{"formula": "Re₂SiGe", "sg": "P2₁, No. 4", "xc": "SevenNet-0 (machine-learned potential)", "GH [GPa]": 30.78, "polycrystalline Young's modulus (Hill) [GPa]": 87.94, "νH": 0.428, "polycrystalline longitudinal elastic wave velocity vl [km s⁻¹]": 4.256, "transverse elastic wave velocity in the polycrystal [km s⁻¹]": 1.506, "Debye temperature (elastic) [K]": 209.1}